Simulation summary

| crystal | symmetry | system | functional | remark | result | measured |
|---|---|---|---|---|---|---|
| ordered TlCl₀.₅Br₀.₅ | R-3m, No. 166 | - | WC | - | calculated electronic band gap 2.03 eV | - |
| Mo₃Cu | R-3m, No. 166 | on the lattice of CuAl3 | GGA-PBE | - | Drude plasma energy ħω_p averaged over directions 5.511 eV; unscreened plasma energy in the basal plane 6.088 eV; Drude ħω_p (c-axis component) 4.121 eV; direction-averaged ρλ 6.851 10⁻¹⁶ Ω m²; ρλ figure of merit for basal-plane transport 5.835 10⁻¹⁶ Ω m²; ρλ along the c-axis 10.52 10⁻¹⁶ Ω m² | - |
| 3R-tungsten(IV) sulfide | - | - | rev-vdW-DF2 | - | lattice constant a 3.173 Å; lattice constant c 18.55 Å; density ρ 7.638 g/cc; mean nearest-neighbour (NN) spacing 2.416 Å | a = 3.158, c = 18.49 Å (3R), density 7.73 g/cm³ (3R) |
| AlB₃N₄ | Imm2, No. 44 | at 0.5 GPa | PBE+D3(BJ) | - | average volume per atom 10.1 Å³/atom | - |
| ordered MnSe₀.₅Te₀.₅ | P-6m2, No. 187 | -1.6% biaxial strain in the (0001) plane | r²SCAN | - | maximum spin magnetic moment on a single atom 4.228 Bohr magnetons | - |
| PtNbS₄ | P2/m, No. 10 | - | GGA-PBE | - | N(E_F) 0.686 states/eV per atom | - |
| Ni3Pd | P-6m2 | - | WC | doubtful: it includes the strain energy of another functional's geometry | enthalpy of formation 0.13 eV atom⁻¹ | - |
| ordered CuTa₀.₅Nb₀.₅O₃ | R3, No. 146 | - | GGA-PBE | - | calculated electronic band gap 0.57 eV | - |
| molybdenum monophosphide | P6₃/mmc, No. 194 | +3% biaxial strain in the (0001) plane | r²SCAN | - | N(E_F) 0.416 states/eV per atom; ⟨v_F⟩ 5.937 10⁵ m/s; E_strained − E_unstrained 28.33 meV/atom; average in-plane stress (σ_xx + σ_yy)/2 (tensile > 0) 9.816 GPa | - |
| Cd₂Ca | P6/mmm, No. 191 | - | SevenNet-l3i5 (machine-learned potential) | - | enthalpy of formation -0.33 eV atom⁻¹ | - |
| iron orthovanadate | Immm, No. 71 | - | LAK | doubtful: so small a gap may close between the k-points | calculated electronic band gap 0.04 eV | FeVO4 (P-1): optical gap 2.1 eV |
| YScLi₂S₄ | C2/m, No. 12 | - | MS2 | - | orientationally averaged effective hole mass (harmonic average) 0.839 m0 | - |